Calculated properties

r²SCAN run on Lu2Cu2O5 in Pna2_1 finished: number of 5d electrons per lutetium atom in filled states = 1.2, occupied Lu 5d band center relative to the valence band maximum = -3.83 eV, number of 4f electrons per lutetium atom in filled states = 14, occupied Lu 4f band center relative to the valence band maximum = -2.56 eV, number of 3d electrons per copper atom in filled states = 9.2, occupied Cu 3d band center relative to the valence band maximum = -2.29 eV
r²SCAN run on BaMnSi2S6 in C2/c finished: number of 5p electrons per barium atom in filled states = 6.0, occupied Ba 5p band center relative to the valence band maximum = -12.14 eV, number of 3d electrons per manganese atom in filled states = 5.3, occupied Mn 3d band center relative to the valence band maximum = -2.55 eV, number of 3p electrons per silicon atom in filled states = 2.2, number of 3p electrons per sulfur atom in filled states = 4.9
r²SCAN run on YRh6In5 in Cmmm finished: number of 5p electrons per indium atom in filled states = 2.0, occupied In 5p band center relative to the Fermi level = -3.90 eV
r2SCAN+rVV10 run on C4H6CuO5 in Pmn2_1 finished: number of 3d electrons per copper atom in filled states = 9.2, occupied Cu 3d band center relative to the valence band maximum = -1.95 eV, number of 1s electrons per hydrogen atom in filled states = 0.6, occupied H 1s band center relative to the valence band maximum = -5.70 eV, number of 2p electrons per carbon atom in filled states = 2.4, occupied C 2p band center relative to the valence band maximum = -5.37 eV
r2SCAN+rVV10 run on Ag2BiAsTe4 in P2/m finished: number of 5p electrons per tellurium atom in filled states = 4.4, occupied Te 5p band center relative to the Fermi level = -2.90 eV
r2SCAN+rVV10 run on lead oxalate (PbC2O4) in P-1 finished: number of 2p electrons per oxygen atom in filled states = 4.7, occupied O 2p band center relative to the valence band maximum = -3.70 eV
r2SCAN+rVV10 run on Ba3SnCl8 in I4/mmm finished: number of 5p electrons per barium atom in filled states = 6.0, occupied Ba 5p band center relative to the valence band maximum = -10.94 eV, number of 5s electrons per tin atom in filled states = 2.0, occupied Sn 5s band center relative to the valence band maximum = -4.25 eV, number of 5p electrons per tin atom in filled states = 1.2, number of 3p electrons per chlorine atom in filled states = 5.7
r2SCAN+U run on Ca2CrO3(PO4) in Cm finished: number of 3d electrons per chromium atom in filled states = 3.9, occupied Cr 3d band center relative to the valence band maximum = -4.82 eV, number of 3p electrons per phosphorus atom in filled states = 1.0, occupied P 3p band center relative to the valence band maximum = -6.20 eV, number of 2p electrons per oxygen atom in filled states = 5.0, occupied O 2p band center relative to the valence band maximum = -3.87 eV